With r2SCAN, we obtain for Cu(SO2)2(PF6)2 (space group Fdd2) an effective density of valence states at 300 K of 5.1e+20 per cm³, a distance to the next valence band of its spin of 0.00 eV and a distance to the valence top of the other spin of 0.53 eV.
Calculations on RuRbCs$_2$F$_6$ (space group No. 225) with r2SCAN yield an effective density of valence states at 300 K of 2.8e+21 per cm³, a distance to the next valence band of its spin of 0.00 eV and a distance to the valence top of the other spin of 0.38 eV.
With r2SCAN, we obtain for Gd2TiO5 (space group Pnma) an effective density of valence states at 300 K of 1.1e+20 per cm³, a distance to the next valence band of its spin of 0.00 eV and a distance to the valence top of the other spin of 0.11 eV.
Calculations on Ag$_3$As$_2$O$_8$ (space group No. 14) with r2SCAN yield an effective density of valence states at 300 K of 1.7e+20 per cm³, a distance to the next valence band of its spin of 0.00 eV and a distance to the valence top of the other spin of 0.06 eV.
Calculations on NpPbK$_2$Cl$_8$ (space group No. 10) with r2SCAN+rVV10 yield an effective density of valence states at 300 K of 7.1e+19 per cm³, a distance to the next valence band of its spin of 0.05 eV and a distance to the valence top of the other spin of 0.03 eV.
Calculations on barium ytterbium niobate (space group No. 225) with r2SCAN yield an effective density of valence states at 300 K of 2e+20 per cm³, a distance to the next valence band of its spin of 0.00 eV and a distance to the valence top of the other spin of 0.45 eV.
Calculations on CaNiMoO$_9$P$_2$ (space group No. 62) with r2SCAN+U yield an effective density of valence states at 300 K of 1.7e+20 per cm³, a distance to the next valence band of its spin of 0.00 eV and a distance to the valence top of the other spin of 1.38 eV.
Calculations on VTl$_2$I$_4$Cl$_2$ (space group No. 12) with r2SCAN+U+rVV10 yield an effective density of valence states at 300 K of 1.3e+20 per cm³, a distance to the next valence band of its spin of 0.00 eV and a distance to the valence top of the other spin of 0.01 eV.
Calculations on C$_{16}$H$_{16}$CuO$_4$ (space group No. 2) with r2SCAN+rVV10 yield an effective density of valence states at 300 K of 3.3e+20 per cm³, a distance to the next valence band of its spin of 0.02 eV and a distance to the valence top of the other spin of 0.29 eV.
With r2SCAN, we obtain for Cs$_2$Cu(SeO$_4$)$_2$·4H$_2$O (space group No. 14) an effective density of valence states at 300 K of 8.7e+20 per cm³, a distance to the next valence band of its spin of 0.00 eV and a distance to the valence top of the other spin of 0.41 eV.
Calculations on VP4O12 (space group Pbcn) with r2SCAN+U yield an effective density of valence states at 300 K of 4.4e+20 per cm³, a distance to the next valence band of its spin of 0.00 eV and a distance to the valence top of the other spin of 0.95 eV.
Calculations on Ti$_4$KCl$_{11}$ (space group No. 1) with r2SCAN+U yield an effective density of valence states at 300 K of 2.3e+20 per cm³, a distance to the next valence band of its spin of 0.01 eV and a distance to the valence top of the other spin of 0.00 eV.